Ru(0001) with one hcp-bound O atom per four top-layer Ru atoms (2×2 periodicity), surface Ru atom (bonded to 9 Ru, and to O of the adsorbate; 1.2 Å below the adsorbate-free surface's top heavy atom) beside intact adsorbed acetic acid, surface coverage 0.99 nm⁻²; r2SCAN on r2SCAN+rVV10 geometries; ground-state Bader charge of Ru 0.18 e; net Bader charge of the core-ionized ruthenium atom, core-hole charge included -0.12 e
clean (110) surface of RuAl, surface Ru atom (bonded to 6 Al and 4 Ru, and to O and C of the adsorbate; 0.1 Å above the adsorbate-free surface's top heavy atom; one of 2 alike) beside reacted tricarbonyl(2,3-dimethylbutadiene)ruthenium (split into C8H10O2Ru (on Al and Ru) and CO (on Ru)), surface coverage 1.00 nm⁻²; r2SCAN on r2SCAN+rVV10 geometries (remark: other products may be lower); ground-state Bader charge of Ru -1.42 e; net Bader charge of the core-ionized ruthenium atom, core-hole charge included -1.31 e; initial-state Ru 3d5/2 CLS range over like atoms (max − min) 0.06 eV